Calculated properties

| Crystal | Symmetry | Theory | Result |
|---|---|---|---|
| Sr₄BiAs₂ | I-42d | r2SCAN+rVV10 | interband ε2 at 3 eV 10; interband ε2 at 5 eV 9.0 |
| Ti₄RuIr₃ | Fmmm | r2SCAN meta-GGA | position of the reflectivity dip 640 nm; reflectance R(λ_dip) 50 % |
| MnN₂Cl₂ | C2/m | r2SCAN+rVV10 | effective mass of electrons along the crystallographic a axis 2.4 m₀; electron effective mass along the b axis 35 m₀ |
| Ca2Ag3GaGe4 | P-4m2 | r2SCAN meta-GGA | nearest-neighbour bond length d(Ag–Ge) 2.52 Å; nearest-neighbour bond length d(Ga–Ge) 2.64 Å; nearest-neighbour bond length d(Ca–Ag) 3.23 Å |
| La₃Ga₂Al₃ | Cmcm | r2SCAN meta-GGA | real part of the dielectric function at 633 nm 0.95; imaginary part of the relative permittivity at 633 nm 18 |
| C18H34B2FeN2 | P-1 | r2SCAN+rVV10 | B 2p orbital occupancy per atom 2.2; barycentre of the filled part of the B 2p band referenced to the valence band edge Ev -3.52 eV; C 2p orbital occupancy per atom 3.0; barycentre of the filled part of the C 2p band referenced to the valence band edge Ev -5.85 eV |
| Hf₂Al | I4/mcm | r2SCAN meta-GGA | average volume per atom 20 Å3/atom |
| NiPd₃ | I4/mmm | r2SCAN meta-GGA | formation energy 0.0 eV per atom |